Simulation summary

crystal, theory, remark, result
single Br atom on free-standing monolayer 1H-MoS2 with O substituting one S in the top layer, r2SCAN+rVV10, r2SCAN+rVV10 missed the one such barrier measured; bonds of the sheet break open; new bonds form within the sheet; the atom probably desorbs more easily than it passes, "barrier to pass through the sheet from where it lands, from above 8.46 eV; translocation barrier from the lower-side landing site 8.60 eV"
"lone rhenium atom on a free-standing one-layer 1T-HfSe2 membrane with two Se vacancies, one in each face and as near each other as possible", rev-vdW-DF2 on r2SCAN+rVV10 geometries, not checked against measurements; the empty opening is metastable; leaving the opening costs more, penetration barrier through the sheet from the landing site 0.94 eV
one Cs atom on free-standing monolayer 1H-MoS2 with O in place of both S atoms of one column, r2SCAN+rVV10, not checked against measurements, penetration barrier through the sheet from the landing site 12.63 eV
Sr adatom on a free-standing 1H-NbS2 monolayer with a V_S2 column vacancy (top and bottom S of the same column missing), rev-vdW-DF2, not checked against measurements; a trap on the path costs more to leave, penetration barrier through the sheet from the landing site 3.44 eV
one F atom on free-standing graphene with a single C vacancy whose 3 rim atoms are replaced by N, HSE06-D3(BJ) on r2SCAN+rVV10 geometries, "r2SCAN+rVV10 missed the one such barrier measured; the atom probably desorbs more easily than it passes; partly strain, at r2SCAN+rVV10's lattice constant", penetration barrier through the sheet from the landing site 3.96 eV; barrier to pass through the sheet from its deepest site 3.97 eV
one Pb atom on a free-standing InSe monolayer missing one Se atom from its upper face, RPBE on r2SCAN+rVV10 geometries, not checked against measurements; assumes that the spin changes freely, "penetration barrier from above, relative to the landing site 1.48 eV; E_b(bottom→top) through the sheet, referenced to the landing site 1.65 eV"
one Y atom on a free-standing 1H-MoTe2 sheet with an isolated Mo vacancy, rev-vdW-DF2 on r2SCAN+rVV10 geometries, not checked against measurements; a trap on the path costs more to leave; leaving the opening costs more, penetration barrier through the sheet from the landing site 0.55 eV
"one O atom on free-standing monolayer 1H-WSe2 with two Se vacancies, one in each face and as close as they can be", HSE06-D3(BJ) on r2SCAN+rVV10 geometries, "r2SCAN+rVV10 missed the one such barrier measured; bonds of the sheet break open; only between two bound sites, not for getting free; assumes that the spin changes freely; leaving the opening costs more; partly strain, at r2SCAN+rVV10's lattice constant", penetration barrier through the sheet from the landing site 1.48 eV
Cs single atom + V_S(top) in free-standing 1T-TiS2 monolayer, RPBE on r2SCAN+rVV10 geometries, not checked against measurements, "penetration barrier from above, relative to the landing site 5.98 eV; E_b(bottom→top) through the sheet, referenced to the landing site 5.98 eV"
single Mn atom on unsupported pristine single-layer graphene at 2% equibiaxial tensile strain, r2SCAN+rVV10, not checked against measurements; assumes that the spin changes freely, penetration barrier through the sheet from the landing site 7.65 eV
Hf adatom on free-standing 1L 1H-MoSe2 with a MoSe6 nanopore (one Mo and all six Se bonded to it absent), RPBE on r2SCAN+rVV10 geometries, not checked against measurements; the empty opening is metastable; a trap on the path costs more to leave; leaving the opening costs more, penetration barrier through the sheet from the landing site 0.29 eV
one Sn atom on free-standing monolayer 1H-MoS2 with Re in place of one Mo, HSE06+rVV10 on r2SCAN+rVV10 geometries, not checked against measurements; a trap on the path costs more to leave, penetration barrier through the sheet from the landing site 4.34 eV
one Cr atom on free-standing monolayer 1H-MoSe2 with two neighbouring empty Se columns, rev-vdW-DF2 on r2SCAN+rVV10 geometries, not checked against measurements; assumes that the spin changes freely; leaving the opening costs more; this method shows no barrier at that structure, penetration barrier through the sheet from the landing site -0.17 eV
one Cs atom on a free-standing InSe monolayer missing one Se atom from its upper face, r2SCAN+rVV10, not checked against measurements; may not be converged, "penetration barrier from above, relative to the landing site 3.53 eV; E_b(bottom→top) through the sheet, referenced to the landing site 3.67 eV"
one Pb atom on a free-standing 1H-MoTe2 sheet with an isolated Mo vacancy, r2SCAN+rVV10, not checked against measurements; a trap on the path costs more to leave; leaving the opening costs more, penetration barrier through the sheet from the landing site 1.02 eV
one chlorine atom on suspended defect-free monolayer 1H-MoS2, r2SCAN+rVV10, r2SCAN+rVV10 missed the one such barrier measured; bonds of the sheet break open; new bonds form within the sheet; the atom probably desorbs more easily than it passes, penetration barrier through the sheet from the landing site 7.90 eV
single Re atom on freestanding 1H-WSe2 monolayer with two adjacent Se column vacancies (four Se atoms missing), HSE06+rVV10 on r2SCAN+rVV10 geometries, not checked against measurements; leaving the opening costs more, penetration barrier through the sheet from the landing site 0.60 eV
Pb single atom + V_S(top) in free-standing 1T-HfS2 monolayer, RPBE on r2SCAN+rVV10 geometries, not checked against measurements, "penetration barrier from above, relative to the landing site 4.72 eV; E_b(bottom→top) through the sheet, referenced to the landing site 3.52 eV"
one Sr atom on free-standing monolayer 1H-MoSe2 with two neighbouring empty Se columns, HSE06+rVV10 on r2SCAN+rVV10 geometries, not checked against measurements; leaving the opening costs more, penetration barrier through the sheet from the landing site 0.42 eV
Ta adatom on free-standing 1H-phase MoS2 monolayer under 2% biaxial tension with a top-face and a bottom-face S vacancy placed as close as possible, r2SCAN+rVV10, not checked against measurements; leaving the opening costs more, penetration barrier through the sheet from the landing site 2.60 eV
one Nb atom on free-standing monolayer 1H-WS2 with a vacancy of one W and all its six S neighbours, r2SCAN+rVV10, not checked against measurements; the empty opening is metastable; leaving the opening costs more, penetration barrier through the sheet from the landing site 0.32 eV
one V atom on free-standing monolayer 1T-HfSe2 with one Se vacancy in the upper face, RPBE on r2SCAN+rVV10 geometries, not checked against measurements; may not be converged, "penetration barrier from above, relative to the landing site 1.48 eV; E_b(bottom→top) through the sheet, referenced to the landing site 1.90 eV"
single Re atom adsorbed on a free-standing 1H-MoS2 monolayer containing one substitutional Nb at one Mo site, RPBE on r2SCAN+rVV10 geometries, not checked against measurements; a trap on the path costs more to leave; assumes that the spin changes freely, penetration barrier through the sheet from the landing site 2.09 eV
one Cl atom on free-standing graphene with a divacancy whose 4 rim atoms each carry one H, RPBE-D3(0) on r2SCAN+rVV10 geometries, "r2SCAN+rVV10 missed the one such barrier measured; the atom probably desorbs more easily than it passes; partly strain, at r2SCAN+rVV10's lattice constant", penetration barrier through the sheet from the landing site 3.74 eV
one Pt atom on a free-standing 1H-TaS2 sheet with an isolated Ta vacancy, rev-vdW-DF2, not checked against measurements; a trap on the path costs more to leave; leaving the opening costs more, penetration barrier through the sheet from the landing site 0.08 eV
Y adatom on free-standing O-doped 1H-MoSe2 monolayer (one upper-face Se replaced by O), r2SCAN+rVV10, "not checked against measurements; from below, a trap on the path costs more to leave; assumes that the spin changes freely", "penetration barrier from above, relative to the landing site 2.53 eV; E_b(bottom→top) through the sheet, referenced to the landing site 1.24 eV"
one Ca atom on free-standing monolayer 1T-PtSe2 with one Pt vacancy, rev-vdW-DF2 on r2SCAN+rVV10 geometries, not checked against measurements; the atom pulls one of the sheet's from its place; leaving the opening costs more, "penetration barrier from above, relative to the landing site 1.62 eV; E_b(bottom→top) through the sheet, referenced to the landing site 1.46 eV"
one Se atom on isolated graphene with one C6 ring removed and the dangling bonds of its 6 rim carbons each saturated by one H, rev-vdW-DF2 on r2SCAN+rVV10 geometries, "r2SCAN+rVV10 missed the one such barrier measured; the atom probably desorbs more easily than it passes; partly strain, at r2SCAN+rVV10's lattice constant", penetration barrier through the sheet from the landing site 1.09 eV
"In adatom on a free-standing 1H-MoS2 monolayer with a single top-side S vacancy, biaxially stretched by 2%", HSE06+rVV10 on r2SCAN+rVV10 geometries, not checked against measurements; the top is a crossing of two electronic states, "penetration barrier from above, relative to the landing site 5.32 eV; E_b(bottom→top) through the sheet, referenced to the landing site 4.95 eV"
"lone B atom on free-standing 2D h-BN with a 6-atom ring vacancy, the pore rim of 6 atoms each carrying one H", HSE06-D3(BJ) on r2SCAN+rVV10 geometries, "r2SCAN+rVV10 missed the one such barrier measured; bonds of the sheet break open; a trap on the path costs more to leave; changing places with one of the sheet's atoms may be far easier; partly strain, at r2SCAN+rVV10's lattice constant", penetration barrier through the sheet from the landing site 1.10 eV
Zr adatom on a free-standing 1H-MoTe2 monolayer with a V_Te2 column vacancy (top and bottom Te of the same column missing), RPBE on r2SCAN+rVV10 geometries, not checked against measurements; a trap on the path costs more to leave; leaving the opening costs more, penetration barrier through the sheet from the landing site 0.91 eV
Ca single atom + V_Te(top) in free-standing 1H-MoTe2 monolayer, r2SCAN+rVV10, not checked against measurements; assumes that the spin changes freely, "penetration barrier from above, relative to the landing site 3.98 eV; E_b(bottom→top) through the sheet, referenced to the landing site 2.07 eV"